- Pb3BaBr4F4 (P4mm): r2SCAN volume 23.1 Å^3/atom
- TiBaSe3 (Cmc21): r²SCAN+rVV10 volume 25.8 Å^3/atom
- U2Ru3Be (R-3m): r2SCAN volume 15.8 Å^3/atom
- IrNi2Nb (Pmmn): r2SCAN volume 13.1 Å^3/atom
- C9H8Cl2O (P21/c): r²SCAN+rVV10 volume 11.0 Å^3/atom
- PaPbRbS4 (Imma): r²SCAN+rVV10 volume 30.2 Å^3/atom
- InAgBa (C2/m): r2SCAN volume 30.5 Å^3/atom
- Cu2BiRbF8 (I422): r²SCAN+U volume 15.0 Å^3/atom
- AuSbP2F12 (P21/c): r²SCAN+rVV10 volume 15.2 Å^3/atom
- Ir3Hf2Y2 (R-3m): r2SCAN volume 20.9 Å^3/atom
- Ir3Hf5Y2 (Cmc21): r2SCAN volume 21.5 Å^3/atom
- PtRhLa4 (P21/m): r2SCAN volume 29.8 Å^3/atom